First-principles data

interstitial O at the asymmetric 104° grain boundary (2 -3 5)/(-1 0 -1) in MnP-type NiSi, site ranked 19 of 156 from the most stable by a learned potential, 0.79 solute atoms per nm² | RPBE (remark: not checked against measurements; may depend on the cell's size) | impurity segregation energy measured from its most stable position in bulk NiSi (negative if trapped): -1.06 eV